Computed values

## ordered Cs$_{1.5}$Rb$_{0.5}$Te [P$\bar{4}$m2], (001) plane strained biaxially by -1.5%
DFT (r2SCAN) results
lowest optical phonon at the zone centre (negative if imaginary): 36.69 cm⁻¹
mean electronic relative permittivity: 3.293
long-wavelength refractive index (mean over directions): 1.815
birefringence (extraordinary less ordinary index): 0.008

## W$_4$Rh [R$\bar{3}$m], at the lattice parameters of Nb$_4$Rh
DFT (r2SCAN) results
mean distance to the nearest neighbour: 2.723 Å
mean distance from the W site to its 8 nearest neighbours: 2.801 Å